| crystal | system | method | remark | quadrupole coupling C_Q of ¹⁷O [MHz] |
|---|---|---|---|---|
| amorphous InGaZnO4 of low density (4.75 g/cm³) | O atom (bonded to 3 In; 3.95 Å from the defect) at an O vacancy (charge 0; the missing O was bonded to 2 In and 1 Ga; nearest metals Ga at 1.9 Å, In at 1.9 Å, In at 2.4 Å, Zn at 3.3 Å and Zn at 3.4 Å) | LAK on r²SCAN geometries | such values missed their lab check; a learned potential made the glass; the structure isn't a minimum in HSE06 | 4.86 |